Computed values

one-shot HSE06 on r2SCAN+rVV10 orbitals and geometries gives a free-standing (101) slab of tetragonal (P42/nmc) Hf0.5Zr0.5O2 with 5 cation layers (Miller indices referred to a 3.6 × 3.6 × 5.2 Å cell, alternating Hf and Zr planes, 2 H2O adsorbed per 45 Å² cell on each surface) (remark: not checked against measurements; it may have no barrier to the lower form; sensitive to the arrangement of H; only metastable; the k-mesh can miss a band edge) an ionisation energy I measured to the upper of the slab's two vacuum levels of 7.64 eV, an ionisation energy on the lower-vacuum-level side of 7.22 eV, an electron affinity of the surface with the higher vacuum level of 1.79 eV, an electron affinity of the surface with the lower vacuum level of 1.37 eV and a calculated E_gap (counting any surface states) of 5.86 eV. r2SCAN+rVV10 predicts that a free-standing (110) slab of tetragonal (P42/nmc) ZrO2 with 4 cation layers (indexed with a = 3.6 Å, b = 3.6 Å, c = 5.2 Å, no adsorbates, symmetry imposed) (remark: the same calculation in HSE06 missed its lab check; keeps its phase only while its symmetry is held; the k-mesh can miss a band edge) has an ionisation energy from the bulk band edge (mean of both faces) of 8.17 eV. HSE06 on r2SCAN+rVV10 geometries gives a free-standing (010) film of 7 cation layers cut from polar orthorhombic (Pca21) HfO2 (polar axis c, bare) (remark: this method missed its lab check; the k-mesh can miss a band edge) an ionisation energy I from bulk E_v at the face with higher E_vac of 8.56 eV and an IP (bulk VBM, lower-vacuum-level side) of 8.33 eV.